Simulation summary

When tetragonal Rh2ZnB2 in I4/mmm is calculated with isotropic Eliashberg theory in PBEsol, the isotropic Eliashberg Tc is 0.0 K.

When tetragonal SrZnAl3 in I4mm is calculated with isotropic Eliashberg theory in PBEsol, the isotropic Eliashberg Tc is 0.0 K.